crystal	system	functional	remark	O 1s BE (vs. E_vac of the adsorbate-free surface, one-point calibration to experiment) [eV]	O 1s BE shift from the substrate signal [eV]
α-cristobalite SiO2(101) with 4.9 single silanols per nm²	O atom (in C9H24HfN3O3; bonded to 2 O) of the adsorbed product of the step O-Hf(NEtMe)3* + O3 → O-Hf(NEtMe)2(NMeCHMe-OOOH)* (earlier: Hf(NEtMe)4 binds at O-H and loses NEtMe as HNEtMe), coverage 0.61 per nm²	HSE06 ΔSCF on r2SCAN+rVV10 geometries	its lab check passed, but had no case like this; the product may have lower forms; less sure, as electrons probably drifted into a level that the hole pulls down	540.40	2.45
hydroxylated α-Al2O3(0001), with 15.3 bridging OH per nm²	O atom (bonded to C and Ti; accepting 2 H bonds from O; one of 4 alike) of intact adsorbed Ti(OiPr)4, coverage 0.73 per nm²	PBEsol ΔSCF on r2SCAN+rVV10 geometries	its lab check passed, but had no case like this	535.72	1.38